First-principles data

Calculations on a Ga substitutional on Mn in rhombohedral Mn1 O3 Zr1 (R3c) (1 out of 8) with PBE yield a unit-cell edge length a of 5.392 angstrom, a lattice parameter c of 14.56 angstrom, an average distance from the dopant site to its 6 nearest neighbors of 2.075 angstrom and a relative change in volume per atom of -0.440 %.

Calculations on a two-dimensional crystal of hexagonal S2 W1 (P6$_{3}$/mmc) (layer count 2) with GLLB-SC yield an average electron effective mass of 0.62 m_0.

Calculations on a two-dimensional crystal of trigonal Cr1 Se1 Te1 (P3m1) (layer count 2) with rev-vdW-DF2 yield a near-Fermi-level density of states (DOS, window half-width ≈ 0.2 eV) of 0.547 states/eV per atom, a spin polarisation of the electronic states near the Fermi level of 65.79 % and a maximum site-projected spin moment of 2.593 Bohr magnetons.

Calculations on the (110) surface of zinc-blende CuCl (F-43m) (11.5 Å film) with HSE06 (remark: doubtful: the cells may differ in a second way, such as a distortion that only some of them made, so their differences needn't come from the stated change) yield an IP of 6.6 eV.